Compound; Space group; Case; Method; Remark; Result; experiment
Cd4Zn3S5Te2; R3m; -1% equibiaxial strain in (0001); Stillinger-Weber (force field); -; "strain energy 2.481 meV atom⁻¹; mean in-plane stress σ_∥ (positive = tensile) -1.634 GPa"; -
Ti2TaN3; Immm; -; r²SCAN+D3(BJ)-ATM; -; enthalpy of formation -1.72 eV per atom; -
Mg2CdHgSe4; Pm; -; DD-RSH-CAM+SOC; -; calculated smallest direct gap 2.176 eV; -
CdHgC4N4S4; I-4; -; EV93; -; "mean high-frequency relative permittivity 3.342; direction-averaged n(0) 1.828; Δn (n_e − n_o) -0.217"; refractive index = 1.753 (at 633 nm, along c, 300 K)
Cs4Cu4TeSe3; Cm; -; DFT-PBEsol; doubtful; hole effective mass (harmonic mean over directions) 0.484 m_0; -
InBrI2; P-1; -; DFT (LDA); without LO-TO splitting; ω_max(Γ) 221 cm^-1; -
scandium sesquiselenide (Sc2Se3); Pnma; -; rVV10; -; bulk elastic modulus 72 GPa; -
TaGa2Co; F222; -; DFT-HSE06; -; "density of states N(E) averaged over approximately E_F ± 0.4 eV 0.456 states/eV per atom; highest Gamma-point phonon wavenumber of the calculated cell 266.9 cm^-1"; -